| formula | symmetry | system | method | remark | result |
|---|---|---|---|---|---|
| methylated a-SiO₂ slab modeling SiOCH, bearing 2.8 Si-CH₃ groups and 1.4 OH groups per nm² | - | reaction O-H* + TiBr4 → O-TiBr3* + HBr, 1.45 nm² supercell | r2SCAN+rVV10 | one patch of a glass that a learned potential made; the slab may have a lower form | length of the new Ti-O bond in the product 1.77 Å |
| Si + Ag system (two neutral atoms in free space) | - | lowest-energy state found, zero impact parameter, as a function of c.m. collision energy | scalar-relativistic MP2 | not checked against measurements | distance of closest approach (at 3000 eV) 0.364 Å |
| amorphous In-Ga-Zn oxide (In:Ga:Zn = 4:2:3) | - | O atom (bonded to 2 In and 1 Ga; 2.73 Å from the defect) at interstitial H (charge -1; as H on metal; nearest metals In at 1.8 Å, In at 2.0 Å, Ga at 2.8 Å, Zn at 3.3 Å and Zn at 3.4 Å) | DFT (r2SCAN) | such values missed their lab check; a learned potential made the glass; usually not the lowest form at this charge; includes a lasting rearrangement of the glass | quadrupole coupling C_Q of ¹⁷O 5.10 MHz; field-gradient asymmetry η 0.11 |
| decomposition of surface-bound SiCl(CH₃)₃ to surface-bound Si(CH₃)₃ and chlorine adatom on Co(0001) | - | - | rev-vdW-DF2 | not checked against measurements | reaction energy (each species adsorbed separately) -0.81 eV |
| the gas-phase dissociation Zr(MeCp)Me(OMe)⁺ → Zr(MeCp)Me + OCH3⁺ (rearranged) | - | - | ωB97M-V//ωB97X-D3(BJ) | not checked against measurements | dissociation energy at 0 K 6.55 eV |
| a-GaZnO (Ga:Zn = 1:5) | - | Zn atom (bonded to 4 O at 1.94 to 2.07 Å), defect-free, melt-quenched sample 1 | r2SCAN with semicore states | such values missed their lab check; a learned potential made the glass | quadrupole coupling C_Q of ⁶⁷Zn -17.9 MHz |
| SiI transfer from adsorbed cyclo[C(CH₂CH₃)(SiI)CHCHCHCH] to the Ru/Si-terminated (110) surface of CsCl-type RuSi to leave adsorbed EtCp | - | - | harmonic transition-state theory on r2SCAN+rVV10//rev-vdW-DF2 | the same calculation in rev-vdW-DF2 missed its lab check on barriers | log10 of the forward rate constant in s⁻¹ (200 °C) 6.2; log10 of the forward rate constant in s⁻¹ (300 °C) 7.5; log10 of the forward rate constant in s⁻¹ (400 °C) 8.4; log10 of the backward rate constant in s⁻¹ (300 °C, per site at unit coverages) 7.5 |
| bare Mo(110) | - | C atom (in C2H6Si; bonded to 3 H and Si, and to Mo of the surface) of the adsorbed product of the step SiMe3* → SiMe2* + Me* (earlier: SiMe3(NMe2) dissociates at its bond to NMe2), coverage 0.89 per nm² | RPBE ΔSCF on r2SCAN+rVV10 geometries | not checked against measurements; the product may have lower forms | core-level C 1s binding-energy shift (relative to C bonded to 3 H and Si in gaseous SiMe3(NMe2), after adding the adsorbate-free surface's work function) -1.25 eV |
| amorphous InGaZnO4 (cooled at 3 K/ps) | - | O atom (bonded to 3 In at 2.06 to 2.13 Å), defect-free, quenched sample 4 | HSE06 on r2SCAN geometries | such values missed their lab check; a learned potential made the glass | quadrupole coupling C_Q of ¹⁷O 4.13 MHz |
| 4H-silicon carbide | - | oxygen substituting for carbon paired with the carbon vacancy, 4H polytype, charge +1, spin 1/2, on the hexagonal site of C and the quasi-cubic site of C, about Cs symmetry, nucleus: Si with 2 C at 2.02 to 2.03 Å and 3 Si at 2.35 to 2.63 Å, 2.62 Å from the atom with the most spin | hybrid DFT (HSE06) | - | net spin on the atom (in its Voronoi cell) 0.102 electrons; net s spin on the atom (in its PAW sphere) -0.010 electrons; net d spin on the atom (in its PAW sphere) 0.030 electrons |
| Si0.5Ge0.5(100)-(2×1), with one H on each dimer atom, after adsorbing 0.8 O per nm² | - | reaction H2O(g) → O(surface) + H2(g), 1.23 nm² cell | RPBE//r2SCAN+rVV10 | r2SCAN+rVV10 missed its lab check on metals; a rebuilt layer, which a real surface needn't reach; one random arrangement of the alloy | mean reaction energy (from zero up to this coverage) -0.61 eV |
| wurtzite AlN | P63mc | Si on N's site, net spin 1 μB at charge +4 and 2 μB at charge +3 | DFT (r2SCAN) | it has rearranged away from the named sites; one charge is never the lowest (negative U); a lower electronic state was found; an unsure charge correction; such values missed their lab check | relaxation energy (charge +4, from the geometry of charge +3) 1.07 eV; relaxation energy (charge +3, from the geometry of charge +4) 1.99 eV |
| detachment of the CCHCHCHCH ring from Rh(cyclo[CCHCHCHCH])* on Rh(211), with both the ring and Rh remaining adsorbed | - | - | harmonic transition-state theory on optB88-vdW//rev-vdW-DF2 | the same calculation in rev-vdW-DF2 missed its lab check on barriers | log10 of the forward rate constant in s⁻¹ (200 °C) 3.2; log10 of the forward rate constant in s⁻¹ (300 °C) 4.9; log10 of the forward rate constant in s⁻¹ (400 °C) 6.2; log10 of the backward rate constant in s⁻¹ (300 °C, per site at unit coverages) 5.6 |
| AuCu3-type ScIn3 | Pm-3m | r2SCAN structure | PBEsol + Boltzmann transport with a constant mean free path | the same calculation in r2SCAN missed its lab check | ordinary weak-field Hall coefficient at 295 K (negative if electron-like) -1.02 ×10⁻¹⁰ m³/C |
| O-site vacancy in amorphous quaternary In–Ga–Zn–O, In:Ga:Zn = 1:1:2 | - | Δμ = 0 relative to ½O₂, EF = CBM, sample 8 with 162 atoms | hybrid DFT (HSE06) | a learned potential made the glass; not checked against measurements; corrected for the glass's own relaxation | lowest formation energy plus long-range migration barrier (charge +2) 3.52 eV |
| one added water molecule (whole or as two hydroxyls) in amorphous Ga2O3 | - | at a site beside a void where it rests at charge 0 as a whole molecule, with O bonded to Ga at 2.20 Å, Fermi level at the conduction band minimum, against water vapour | HSE06 (relaxed in HSE06) | a learned potential made the glass; not checked against measurements, and a related check on crystals missed; without dispersion; one site in one model | formation energy (charge 0) -0.03 eV |
| m-hafnium oxide | - | interstitial molybdenum, charge -1, spin 1/2, about C1 symmetry, nucleus: O with 3 Hf at 2.12 to 2.17 Å and 1 Mo at 2.14 Å, 2.14 Å from the atom with the most spin | r2SCAN on HSE06 geometries | - | quadrupole coupling eQVzz/h of ¹⁷O 2.08 MHz; net spin on the atom (in its Voronoi cell) 0.043 electrons |
| amorphous mixed oxide of indium, gallium and zinc in the atomic proportions 1:3:6 | - | O atom (bonded to 1 Ga and 3 Zn at 1.90 to 2.09 Å), defect-free, melt-quenched sample 4 | DFT (r2SCAN) | such values missed their lab check; a learned potential made the glass | quadrupole coupling C_Q of ¹⁷O -1.97 MHz; field-gradient asymmetry η 0.74 |
| vitreous Ta₂O₅ | - | reaction Ta-O + HF → Ta-F + H-O of one molecule with one Ta-O bond, on average for 2 bonds taken as representative | PBE0-D3(BJ) on r2SCAN+rVV10 geometries | barely checked against measurements; a learned potential made the glass; probably about 0.2 eV too low, to judge by coupled cluster on molecules; the search is unsure in glasses with a metal; many such bonds gave no path; the molecule may have easier ways to react; at some sites the attacked bond doesn't fully break; at some sites a higher saddle may lie on the way | transition-state energy (relative to the free gas and the empty glass) 1.56 eV |
| (2×2)-O/Ru(0001) (0.25 ML, hcp hollow) | - | surface O atom (bonded to 3 Ru, and to Al of the adsorbate; 0.1 Å above the adsorbate-free surface's top heavy atom) beside intact adsorbed AlMe2(OiPr), areal coverage of 0.99 per square nanometer | r2SCAN ΔSCF on r2SCAN+rVV10 geometries | its lab check passed, but had no case like this | core-level O 1s binding energy (from the Fermi level, calibrated to one measured line) 530.59 eV |
| wz-AlN:Mg,Ta with 25% Mg and 12.5% Ta as percentages of all cation sites | - | (0001) film, equibiaxial strain +1%, one SQS realization (Al₃₀Mg₁₂Ta₆N₄₈), lowest unconstrained path found for polarization switching in 48 f.u. | DFT (PBEsol) | not checked against measurements | switching barrier 58.1 meV per formula unit |
| an isolated pair of neutral C and Cl atoms | - | lowest electronic state found, relative to the separate atoms | scalar-relativistic ωB97M-V | not checked against measurements | interaction energy (0.8 Å apart) 67.77 eV; interaction energy (0.9 Å apart) 37.61 eV; interaction energy (1 Å apart) 19.30 eV; interaction energy (1.1 Å apart) 8.492 eV; interaction energy (1.2 Å apart) 2.263 eV; interaction energy (1.3 Å apart) -1.220 eV |
| decomposition of surface-bound SiH₂F to surface-bound SiH₂ and fluorine adatom on Ir(111) | - | - | RPBE//rev-vdW-DF2 | not checked against measurements | reaction energy (each species adsorbed separately) 0.99 eV |
| amorphous In-Zn oxide (In:Zn = 1:3) | - | O atom (bonded to 2 In and 2 Zn at 2.06 to 2.20 Å), defect-free, quenched sample 1 | HSE06 on r2SCAN geometries | such values missed their lab check; a learned potential made the glass | quadrupole coupling C_Q of ¹⁷O -3.78 MHz |
| gaseous Ge(OH)3 | - | name: trihydroxogermanium | CCSD(T)//ωB97X-D3(BJ) | not checked against measurements | vertical ionization energy 8.86 eV; adiabatic ionization energy 7.62 eV; vertical electron affinity 1.61 eV; adiabatic electron affinity 2.52 eV; anion vertical detachment energy 3.41 eV |
| a free-standing (100) film of 8 cation layers cut from tetragonal (P42/nmc) ZrO2 | - | indexed on a 3.6 × 3.6 × 5.2 Å cell, with 1 × (3 O replaced by 2 N) on each face per 37 Å² cell | r2SCAN+rVV10 | not checked against measurements; it may have no barrier to the lower form; only metastable | change from the bulk in the spacing between cation layers 1 and 2 (counted from the surface, mean of both faces) -7.6 %; change from the bulk in the spacing between cation layers 2 and 3 (counted from the surface, mean of both faces) -5.6 %; change from the bulk in the spacing between cation layers 3 and 4 (counted from the surface, mean of both faces) 6.7 %; change from the bulk in the spacing between cation layers 4 and 5 (counted from the surface, mean of both faces) -5.0 % |
| CoSi | P213 | (201) surface, outer planes as cut: Si/Si/Co/Co at depths of 0.0/0.3/0.4/0.6 Å | rev-vdW-DF2 | not checked against measurements | surface energy 2.80 J/m² |
| an O vacancy holding one H in amorphous In-Ga-Zn oxide (In:Ga:Zn = 3:1:1) | - | mean over sites | HSE06 (relaxed in HSE06) | a learned potential made the glass; not checked against measurements; leaves out levels buried in the valence band, so may be too shallow; some of its traps are shallow in r2SCAN, and may ionise in a larger cell | filled Kohn-Sham defect level relative to the conduction band minimum (charge -1) -0.76 eV |
| AlMe3 adsorbed on β-Si3N4(10-10) with 4.5 NH2 and 4.5 NH per nm² | - | molecular adsorbate, areal density 0.76 nm⁻² | HSE06-D3//r2SCAN+rVV10 | not checked against measurements | adsorption energy (against half a free Al2Me6 molecule) -1.17 eV |
| gaseous Zr(OiPr)2 | - | name: diisopropoxozirconium | ωB97X-D3(BJ) | a ground state's spin is unsure | zero-point energy 5.361 eV |
| atomic oxygen incorporated interstitially just below the Al-terminated (001) facet of θ-CuAl₂ | - | least tightly bound of 7 adsorbed O per cell (9.6 per nm²), incorporated at its most favorable site 2.15 to 5 Å into the slab, with the others kept on the surface | rev-vdW-DF2 | the layer reconstructs the surface, and other reconstructions may be lower; a whole plane shifted sideways, so it may depend on the slab's size | vibrational frequency of O in the fixed host (lowest of three modes) 349 cm⁻¹; vibrational frequency of O in the fixed host (middle of three modes) 401 cm⁻¹; vibrational frequency of O in the fixed host (highest of three modes) 506 cm⁻¹ |
| Si(100)-2×1 with the dangling bond of every dimer atom saturated by one Cl | - | etch step (*Si)2(*SiCl)Si• + CF3I(g) → (*Si)2(*SiCl)SiI + CF3(g) (the dangling bond taking I from CF3I), 1.18 nm² surface cell | r2SCAN+rVV10 | - | change in the cell's outward dipole (after the step, with any gaseous product gone, from the surface before the step) 0.02 e Å |